Computed values

Compound  Symmetry  System  Method  Remark  Result
intermetallic TbZnSn  P63/mmc  (0001) slab, terminated by Tb over Zn  r2SCAN  -  work function 3.1 eV
PrYbSe3  Cmcm  (021) surface, ending in half a plane of Yb over Se  r²SCAN+rVV10  -  outer atoms move out from slab middle (Yb) -1.26 Å
beta-NiB4O7  -  (010) slab, terminated by O over 2 B (out of B2O4), Ni, 4 O (out of B2O4) and 2 O  r²SCAN+U  -  moment within spheres of topmost atoms (Ni) 1.70 μB
Mn(PO4)F  P-1  (10-1) surface, ending in O over PO, from the bulk band edges  r²SCAN+U  -  ionization energy 8.4 eV
cesium rubidium cadmium hydride (CsRb2CdH5)  I4/mcm  In on the Cd site (In_Cd), in equilibrium with the phases into which the crystal would decompose  r²SCAN with HSE06 band edges  -  formation energy with Fermi level at valence band top (charge +1) -1.21 eV; formation energy with Fermi level at valence band top (charge 0) 1.54 eV; formation energy with Fermi level at valence band top (charge -1) 4.36 eV
MgGe2O5  P-1  Al on the Ge site (Al_Ge), site 1b at 0 0 0.5  HSE06  further charges may be stable  transition level above valence band (0/-1) 1.10 eV; transition level below conduction band (0/-1) 3.56 eV
zinc-blende ZnSe  -  Cu hopping between interstitial positions, q = +1  RPA+ on r²SCAN's orbitals  this method missed its lab check  migration barrier (in all three dimensions) 0.32 eV
CoGeS  P21/c  (010) slab, terminated by GeS over Co  r2SCAN  -  work function 4.8 eV
HfO2  Pca21  Mg on Hf's site next to Sr on Hf's site  PBE0  the host may rearrange around Mg_Hf–Sr_Hf(-2)  transition level above valence band (-2/-4) 2.47 eV
ZnO  -  Sn migration by the interstitial mechanism, wurtzite, charge +4  RPA+ on HSE06's orbitals  r2SCAN's barrier changed by +0.32 eV from the smaller supercell to the larger, so it may not be converged in the cell's size; In r2SCAN another form that isn't compact lies up to 0.3 eV below the one that the barrier counts from; this method missed its lab check  migration barrier (within the (0 0 1) plane) 1.84 eV
InSbSe  Pm  Sb vacancy (V_Sb), site 1a at 0.2 0 0.39  r²SCAN+rVV10 with HSE06 band edges  -  unpaired electrons (charge 0) 1; unpaired electrons (charge -1) 0.00
monoclinic ZrO2  P21/c  Si on Zr's site next to interstitial F  PBE0  Si_Zr–F_i can rearrange into a lower defect; F_i can rearrange into a lower defect  binding energy (positive if they attract) (Si_Zr(0) + F_i(-1) → Si_Zr–F_i(-1)) 0.88 eV